Simulation summary

Formula & Symmetry & Method & Energy of formation [eV/atom] \\
\hline
ScCu$_3$S$_3$ & P$\bar{3}$1m & r²SCAN & -0.94 \\
Zr$_7$C$_6$ & C2/m & r²SCAN & -0.98 \\
SnPd$_2$Mg & Fm$\bar{3}$m & r²SCAN & -0.67 \\
Cu$_4$BiNa$_2$O$_8$ & P2$_1$/c & r²SCAN & -1.01 \\